DFT results

* Ni2Pt2GeSi3 (Pm), at 2.5 GPa: GGA-PBEsol longest Ni bond length in the first coordination shell 2.905 angstrom, dilatation ΔV/V -1.320 %
* Ga1 S2 Tl1, 2D form, +1% biaxial strain in its plane: revPBE theoretical smallest valence-to-conduction band gap at the same k-point 1.261 eV
* ordered KBr$_{0.5}$I$_{0.5}$ (#123): LDA heat of formation -2.09 eV atom⁻¹
* CuO (P63/mmc), at 2 GPa: PBE+D3(BJ) unit-cell parameter a 3.201 angstrom, lattice parameter c 16.27 angstrom, mass per unit volume 5.489 g cm⁻³, mean NN distance 1.849 angstrom, shortest O–X distance (X in the first shell) 1.848 angstrom, longest O bond length in the first coordination shell 1.849 angstrom [measured: CuO (C2/c) at ambient pressure: density 6.4 g/cm³ (293 to 298 K)]
* Mg3Cu2O4Cl2 (I4/mmm): r²SCAN+D3(BJ) mean atomic volume 12.7 Å3/atom
* Cu5 Ir1 Ti3 W1 (#38): PET-MAD-S 1.6 (machine-learned potential) mean atomic volume 13.7 Å3/atom
* Cr1 P1 Se4, 2D form: HSE theoretical band gap E$_g$ 1.15 eV
* Co1 Ir1 Si2 (#4), -0.5% biaxial strain in the (001) plane: GGA-PBEsol total energy per atom referenced to zero strain 0.618 meV/atom, average of the two in-plane principal stresses (tension taken as positive) -1.594 GPa
* C1 Pb1 Si1 Sn1 (#25): PET-OMAD-S (machine-learned potential) heat of formation 0.40 eV atom⁻¹
* Pt1 S1 Se3 V1 (#156), +4.5% shear strain between [1-100] and [0001]: HSE theoretical band gap E$_g$ 0.00 eV
* Ag1 Al1 Cu1 Ni1 (#216): GGA-PBE mass per unit volume 7.825 g cm⁻³, mean NN distance 2.607 angstrom, unit-cell parameter a 6.020 angstrom, mean bond length between the Al site and its 8 nearest neighbours 2.607 angstrom
* ordered InSb$_{0.5}$As$_{0.5}$ (#115), +2% biaxial strain in the (001) plane: PET-OMAD-S (machine-learned potential) mean atomic volume 31.8 Å3/atom
* Al2 As3 Ga1 (#63): PET-OMat-S (machine-learned potential) mean atomic volume 22.7 Å3/atom
* Ag1 Cu2 Sn1 (#216), at 16 GPa: GGA-PBEsol DOS within ~0.2 eV of E$_F$ 0.196 states/eV per atom, ⟨v$_F$⟩ 13.26 10⁵ m/s
* Br4 Cd1 Co1, 2D form, +2% biaxial strain in its plane: GGA-PBEsol E$_{vac}$ − E$_{VBM}$ 6.16 eV
* Pb2Zn5STe6 (R3m): GGA-PBE mass per unit volume 5.681 g cm⁻³, mean NN distance 2.702 angstrom, unit-cell parameter a 4.334 angstrom, lattice parameter c 82.95 angstrom, mean bond length between the Pb site and its 4 nearest neighbours 3.140 angstrom
* Li2CuBr3 (P-3m1): AM05 (remark: doubtful) hole conductivity effective mass (directional harmonic mean) 1.501 m0
* GeBiSbTe4 (C2/m): MACE-MPA-0 (machine-learned potential) (remark: without LO-TO splitting) maximum zone-center phonon frequency (no LO-TO splitting) 143 cm⁻¹
* ordered W$_{0.5}$Mo$_{0.5}$O$_3$ (#11): LDA mean atomic volume 11.9 Å3/atom
* ReO3-type AlF$_3$, -2% biaxial strain in the (001) plane: GGA-PBEsol (remark: doubtful) hole conductivity effective mass (directional harmonic mean) 2.521 m0
* In3AlAs4 (R3m), +1.5% biaxial strain in the (0001) plane: CHGNet 0.3.0+D3(BJ) (machine-learned potential) mean atomic volume 26.9 Å3/atom
* Al1 Fe1 Ni1 Pt1 (#216): PET-OMat-S (machine-learned potential) wavenumber of the lowest-lying optical phonon at the Brillouin zone centre (negative if imaginary) 86.67 cm⁻¹
* Ge2 S3 Sn1 (#123): HSEsol (remark: doubtful: the step to a band edge, which was taken from another method's bands, may not hold here) theoretical band gap E$_g$ 0.00 eV
* K2NiF4-type Sr$_2$TiO$_4$, -2% biaxial strain in the (110) plane: rigid-ion Morse (force field) total energy per atom referenced to zero strain 9.554 meV/atom, average of the two in-plane principal stresses (tension taken as positive) -5.738 GPa